Calculated properties

Compound	Symmetry	Case	Functional	Calculated VBM–CBM gap [eV]	lab value
W3Te2S4	P1	-	HSE06 hybrid DFT	1.43	-
tetradymite-type Bi2Te2Se	R-3m	-	DD-r2SCANH	0.70	band gap = 0.3 eV
NaAgPtF6	P312	-	DFT-LDA	1.43	-
Mg2SeTe	I-42d	-	HSE06 hybrid DFT	3.21	-
Sr2ZnO3	Pnma	under biaxial strain of -1% in the (100) plane	PBE0	5.11	-
Ba2MgF6	I4/mmm	under biaxial strain of +0.75% in the (001) plane	r2SCAN meta-GGA	7.72	-
Ag2CuAl3	Cmmm	-	DFT (PBEsol)	0.00	-
CsK2I3	P-3m1	-	DFT-LDA	3.47	-
ZnY2ScN	P4/mmm	-	HSE12s	0.00	-
Mg6NiPtPd4	I4/mmm	uniaxial [001] strain of +1.6%, laterally clamped	DFT-LDA	0.00	-
LiCuGa2Se2S2	C2	under biaxial strain of -1.2% in the (010) plane	TASK	2.31	-
HfNb3S6Te2	P3m1	-	HSE06+D3(BJ)	0.00	-
Y3Zn2In	P4/mmm	-	DFT (PBEsol)	0.00	-
V2MoO8	Cmm2	under biaxial strain of -1% in the (001) plane	HSE12	2.80	-
MgCdSSe	P3m1	-	mTASK	3.41	-
CuAg2C3N3SeS2	Cm	-	r2SCAN meta-GGA	2.25	-
SnPbCdO2Cl2	Cm	-	HSE06 hybrid DFT	2.90	-
Ca2MgTe3	P-3m1	-	DFT-LDA	1.53	-
HgZn4S3Te2	Imm2	-	DD-r2SCANH	1.41	-
ZrAuCuIn	F-43m	-	HSE06 hybrid DFT	0.00	-
MgWS4	P2/c	-4.5% biaxial strain in the (100) plane	PBE0	1.39	-
TiIr7	Fm-3m	under biaxial strain of +2% in the (001) plane	HSE06 hybrid DFT	0.00	-
Zr4Nb3	I4/mmm	-	HSE06 hybrid DFT	0.00	-
Sc2PbSnO6	R3	-	DFT (PBEsol)	2.28	-